{"formula": "BaNi3 intermetallic", "sg": "No. 194", "case": "substitutional La on the Ba site (La_Ba), 1/8 substitution", "xc": "HSE06", "average DOS within approximately ±0.4 eV of the Fermi level [states/eV per atom]": 0.535}
{"formula": "CoNiZn2", "sg": "Fm-3m", "case": "Pd substituting for Ni, 1 in 8", "xc": "PBEsol", "average DOS within approximately ±0.4 eV of the Fermi level [states/eV per atom]": 0.835}
{"formula": "Ta5Ga2C3 (tantalum gallium carbide)", "sg": "No. 166", "case": "substitutional Si on the Ga site (Si_Ga), 1/8 substitution", "xc": "r²SCAN", "average DOS within approximately ±0.4 eV of the Fermi level [states/eV per atom]": 0.273}
{"formula": "D019 WIr3", "sg": "P63/mmc", "case": "Fe substituting for Ir, 1 in 18", "xc": "optB86b-vdW", "average DOS within approximately ±0.4 eV of the Fermi level [states/eV per atom]": 0.583, "spin polarization near the Fermi level [%]": 3.20, "total spin magnetic moment of the cell [Bohr magnetons]": 0.742, "maximum site-projected spin moment [Bohr magnetons]": 0.988}
{"formula": "La2Ru3CoGa4 intermetallic", "sg": "No. 21", "case": "substitutional Ir on the Ru site (Ir_Ru) (site 2 of 3), 1/9 substitution", "xc": "HSE06", "remark": "doubtful: the average over energy may be far from the value at the Fermi level itself, and can even change the other way", "average DOS within approximately ±0.4 eV of the Fermi level [states/eV per atom]": 0.324}
{"formula": "B1 niobium(IV) carbide", "case": "substitutional Si on the Nb site (Si_Nb), 1/16 substitution", "xc": "r²SCAN", "average DOS within approximately ±0.4 eV of the Fermi level [states/eV per atom]": 0.375}
{"formula": "Ti2FeRh5B2", "sg": "P4/mbm", "case": "Cu substituting for Rh (14-fold site), 1 in 20", "xc": "r²SCAN", "average DOS within approximately ±0.4 eV of the Fermi level [states/eV per atom]": 0.627, "spin polarization near the Fermi level [%]": -3.06, "total spin magnetic moment of the cell [Bohr magnetons]": 20.71, "maximum site-projected spin moment [Bohr magnetons]": 3.386}
{"formula": "TiCo2B4 (titanium cobalt boride)", "sg": "No. 71", "case": "neutral Co vacancy (V_Co), 35-atom supercell", "xc": "r²SCAN", "average DOS within approximately ±0.4 eV of the Fermi level [states/eV per atom]": 0.409}
{"formula": "Ba2FeTaO6", "sg": "P4/mmm", "case": "neutral Ba interstitial, 30-atom cell", "xc": "PBEsol", "remark": "not the ground state", "average DOS within approximately ±0.4 eV of the Fermi level [states/eV per atom]": 0.246, "spin polarization near the Fermi level [%]": -50.68, "total spin magnetic moment of the cell [Bohr magnetons]": 11.53, "maximum site-projected spin moment [Bohr magnetons]": 3.182}
{"formula": "La3B2N4", "sg": "Immm", "case": "F substituting for N, 1 in 16", "xc": "HSE06", "average DOS within approximately ±0.4 eV of the Fermi level [states/eV per atom]": 0.129}
{"formula": "perovskite-type LaRh3B", "xc": "LDA", "average DOS within approximately ±0.4 eV of the Fermi level [states/eV per atom]": 0.573}
{"formula": "Ti2Ni2Ga intermetallic", "sg": "No. 127", "xc": "rMS-RPBEl", "average DOS within approximately ±0.4 eV of the Fermi level [states/eV per atom]": 0.612}
{"formula": "Sr4Mg3 intermetallic", "sg": "No. 65", "case": "substitutional Cd on the Mg site (Cd_Mg), 1/12 substitution", "xc": "vdW-DF-C09", "average DOS within approximately ±0.4 eV of the Fermi level [states/eV per atom]": 1.004}
{"formula": "Ti5Se4 (titanium selenide)", "sg": "No. 87", "case": "substitutional Br on the Se site (Br_Se), 1/12 substitution", "xc": "PBEsol", "average DOS within approximately ±0.4 eV of the Fermi level [states/eV per atom]": 0.709}
{"formula": "Zr2PtNi intermetallic", "sg": "No. 31", "xc": "optB86b-vdW", "average DOS within approximately ±0.4 eV of the Fermi level [states/eV per atom]": 0.837}
{"formula": "ordered Hf2Sn0.5Ge0.5", "sg": "No. 124", "xc": "HSE06", "average DOS within approximately ±0.4 eV of the Fermi level [states/eV per atom]": 0.306}
{"formula": "RuCo3Ni3 intermetallic", "sg": "No. 107", "xc": "r²SCAN", "average DOS within approximately ±0.4 eV of the Fermi level [states/eV per atom]": 0.995, "spin polarization near the Fermi level [%]": -45.39, "maximum site-projected spin moment [Bohr magnetons]": 1.988}
{"formula": "Mg6RhAg intermetallic", "sg": "No. 139", "case": "neutral Rh-on-Mg antisite (Rh_Mg) (13-fold site), 72-atom supercell", "xc": "HISS", "average DOS within approximately ±0.4 eV of the Fermi level [states/eV per atom]": 0.294}
{"formula": "TaNb2N3", "sg": "Imm2", "xc": "r2SCAN-L", "average DOS within approximately ±0.4 eV of the Fermi level [states/eV per atom]": 0.108}
{"formula": "TiNbAl2", "sg": "P4/mmm", "case": "Hf substituting for Nb, 1 in 8", "xc": "PBEsol", "average DOS within approximately ±0.4 eV of the Fermi level [states/eV per atom]": 0.644}
{"formula": "TiRh8 intermetallic", "sg": "No. 139", "xc": "r²SCAN", "average DOS within approximately ±0.4 eV of the Fermi level [states/eV per atom]": 1.186}
{"formula": "HfSnS2Te2", "sg": "No. 156", "case": "neutral S vacancy (V_S) (next to 3 Hf), 24-atom supercell", "xc": "r2SCAN+D3(BJ)", "average DOS within approximately ±0.4 eV of the Fermi level [states/eV per atom]": 0.347}
{"formula": "MoRh2 intermetallic", "sg": "No. 62", "xc": "HSE06", "average DOS within approximately ±0.4 eV of the Fermi level [states/eV per atom]": 0.479}
{"formula": "LaRhAl4Si2 (lanthanum rhodium aluminum silicide)", "sg": "No. 123", "case": "neutral interstitial C atom (C_i), 32-atom supercell", "xc": "r²SCAN", "average DOS within approximately ±0.4 eV of the Fermi level [states/eV per atom]": 0.258}